At the r2SCAN+rVV10 level, one H2O molecule in porous organosilica glass (SiCOH) with Me/Si = 2/3 (simulation cell: Si₂₇C₁₈O₄₅H₅₄) (saddle point at one cell's diffusion bottleneck, centred 1.65 Å from the closest atom of the pristine glass, with a shortest contact of 2.36 Å (H–H)) (remark: the glass is a bond-switching model; a lower path may be missing) shows a maximum guest harmonic frequency in the frozen-host approximation of 3860 cm⁻¹, a 2nd highest harmonic frequency of the guest (host atoms fixed) of 3750 cm⁻¹, a harmonic wavenumber ν̃ of the 3rd highest guest mode in a rigid glass matrix of 1620 cm⁻¹, a 4th highest harmonic normal-mode frequency of the gas species with the glass network fixed of 310 cm⁻¹, a 5th highest harmonic normal-mode frequency of the gas species with the glass network fixed of 240 cm⁻¹ and a 6th highest harmonic normal-mode frequency of the gas species with the glass network fixed of 210 cm⁻¹.